First-principles data

Within PBEsol, Pb2Si4C3Ge3 (#156) is found to have a formation energy of 0.6 eV per atom.
Within MACE-MPA-0 (machine-learned potential), Zr3NbO8 (#139) is found to have a formation energy of -3.2 eV per atom.